Computed values

Within HSE06 hybrid DFT, Ni substituting for Rh in VRh (space group P4/mmm) (1 in 16) (remark: doubtful: the cells may differ in a second way, such as a distortion that only some of them made, so their differences needn't come from the stated change) is found to have an electronic density of states near the Fermi level (within about 0.4 eV) of 0.728 states/eV per atom. The (010) surface of monoclinic Ga3Al3Sb2PAs3 (space group Cm) (12.3 Å thin film) was studied in DFT (PBEsol), where its calculated band gap equals 0.71 eV. The (100) surface of tetragonal InGa4P2As3 (space group I-4m2) (8.0 Å thin film) was studied in r²SCAN+D4, where its electron affinity χ equals 3.95 eV. Within r2SCAN meta-GGA, orthorhombic FeCo2Al8 intermetallic (space group Immm) (remark: not the ground state) is found to have a magnetic moment of 0.11 μB/atom. Within DFT (PBEsol), Si_Ti in cubic TiS2 (space group Fd-3m) (1 in every 16 substituted) is found to have a substitution energy E_sub of 2.62 eV. V_S^0 (site 6 of 8) in a sheet of SnTiNb2S8 (tin titanium niobium sulfide) (calculated in a cell of 36 atoms) was studied in r2SCAN meta-GGA, where its thickness excluding van der Waals radii equals 3.256 Å, its mean outward relaxation of the nearest neighbours around the defect equals 0.283 Å and its displacement d_max of the most displaced host atom equals 0.403 Å. Within HSE06 hybrid DFT, a (110)-oriented film of ordered Zr0.5Ti0.5O2 (~7 Å thick ({100} of the parent tetragonal lattice), outermost O replaced by S) is found to have an electron affinity χ of 5.55 eV. Within r2SCAN meta-GGA, Cd_Al in monoclinic Ag3Al intermetallic (space group C2/m) (1 in every 8 substituted) is found to have an electronic density of states near the Fermi level (within about 0.4 eV) of 0.269 states/eV per atom.